Simulation summary

shorted MIM capacitor with a wurtzite Al0.67Sc0.33N(0001) dielectric and Pt(111) electrodes, 8 cation planes thick, ordered alloy with zigzag chains of the rarer cation, fcc Pt strained to fit the film, single domain, with In in place of all the outermost cations at its top interface, polarized toward the top interface, planes counted from the interface that the polarization points away from / r²SCAN+rVV10 (remark: not checked against measurements) / layer-resolved out-of-plane cation–anion polar shift (cation layer 1): 0.47 Å / layer-resolved out-of-plane cation–anion polar shift (cation layer 2): 0.55 Å / layer-resolved out-of-plane cation–anion polar shift (cation layer 3): 0.55 Å / layer-resolved out-of-plane cation–anion polar shift (cation layer 4): 0.54 Å / layer-resolved out-of-plane cation–anion polar shift (cation layer 5): 0.54 Å / layer-resolved out-of-plane cation–anion polar shift (cation layer 6): 0.53 Å